DFT results

DD-RSH-CAM gives Pb on Si's site in 3C-SiC in F-43m a distance between Pb and its nearest neighbor C in the 0 charge state of 2.15 Å and a distance of the Pb atom from the lattice site, charge 0 of 0.00 Å.